DFT results

When MnNi3Al4 (space group No. 123) is calculated with MACE-MPA-0 (machine-learned potential), the mean atomic volume is 12 Å3/atom.
We ran PBEsol on NiPd (space group No. 187) ((1+1) SL) and found that its mean atomic volume is 13 Å3/atom.
When WMoS2Te2 (space group No. 156) is calculated with MACE-MPA-0+D3(BJ) (machine-learned potential), the mean atomic volume is 21 Å3/atom.
When HfTiCN (space group No. 156) is calculated with PBE, the mean atomic volume is 11 Å3/atom.
When CoNiSi4 (space group No. 123) ((1+1) SL) is calculated with SevenNet-0 (machine-learned potential), the mean atomic volume is 13 Å3/atom.
When Ti4CN (space group No. 119) is calculated with LDA, the mean atomic volume is 12 Å3/atom.
When VSnS4 (space group No. 164) is calculated with PBE+D3(BJ), the mean atomic volume is 20 Å3/atom.
We ran vdW-DF-cx on In2AlBN4 (space group No. 156) ((2+2) SL) and found that its mean atomic volume is 12 Å3/atom.
We ran PET-OMAD-S (machine-learned potential) on PdRh (space group No. 47) ((3+3) SL) and found that its mean atomic volume is 14 Å3/atom.
When In2NAs (space group No. 156) is calculated with LDA, the mean atomic volume is 21 Å3/atom.
We ran SevenNet-l3i5 (machine-learned potential) on Na2TaNbO6 (space group No. 146) and found that its mean atomic volume is 12 Å3/atom.
When HfTiCO (space group No. 160) is calculated with PBEsol, the mean atomic volume is 11 Å3/atom.